Formula; Space group; Case; Theory; Shortest Si–Si distance [angstrom]; Smallest separation between any silicon atom and its nearest molybdenum neighbour [angstrom]; Shortest Mo–Mo distance [angstrom]
Mo3Si; Pm-3n; antisite disorder, long-range order parameter 0.50, where 1 is ordered and 0 random; PBEsol; 2.36; 2.37; 2.39